DFT results

Q: What does r2SCAN give for half-Heusler NiTiSb?
A: The maximum local magnetic moment is 0.46 μ_B, the magnetization is 0.00 T, the Fermi-level spin polarization magnitude is 0.00 % and the energy by which FM order is favored over the best competing order is -10 meV per magnetic atom.

Task: estimate the r2SCAN result for half-Heusler SnNiTi.
Answer: density ρ 7.27 g cm⁻³, energy relative to competing phases -144 meV atom⁻¹ and cohesive energy 4.78 eV atom⁻¹
Experimentally, it has a density of 7.14 g/cm³ (AgAsMg type, powder, X-ray density).

Task: estimate the an optimally tuned hybrid (PBE-based) result for ScH2Br (P21/c).
Answer: tuned fraction of short-range exact exchange 28.5 % and WF spread Ω for the orbital used to tune the hybrid 1.65 Å²

Q: What does r²SCAN+rVV10 give for a (011) slab of TiN4O12 (No. 14)?
A: The surface energy σ is 0.11 J m⁻².

Task: estimate the r2SCAN result for TaBa2TlO6 (No. 225).
Answer: total magnetic moment per atom 0.00 μB per atom

Q: What does r2SCAN give for a (11-216) slab of SrO (No. 194) (remark: on (1 1 −2 16), C next to Sr, H to O and Sr)?
A: The dissociative adsorption barrier of gas-phase CH4 (r2SCAN) is 0.33 eV, the r2SCAN activation energy for dissociation of adsorbed CH4 is 0.53 eV and the r²SCAN transition state energy for dissociative chemisorption of CH4 is 0.33 eV.

Task: estimate the r2SCAN result for a (10-10) slab of Ta2Ni4O9 (No. 165).
Answer: surface energy σ 1.20 J m⁻²

Q: What does r²SCAN+rVV10 give for Ag2Th5Sb (No. 140)?
A: The shear modulus μ is 14 GPa and the Young modulus is 39 GPa.